compound  symmetry  case  theory  distance from B to its nearest atom (in the bulk) [Å]  Löwdin charge of B (in the bulk) [e]
rhodium metal  Fm-3m  boron interstitial at an edge dislocation with Burgers vector b = 1/2⟨110⟩, dislocation with b = 1/2⟨110⟩ lying along ⟨112⟩ in the (111) slip plane, defect–image distance 9.3 Å along the line  PBEsol  2.02  -0.70
Ta  Im-3m  interstitial B at the 1/2⟨111⟩ screw dislocation, Burgers vector 1/2⟨111⟩, line along ⟨111⟩, one defect per 8.5 Å of line  PBEsol  2.09  -0.80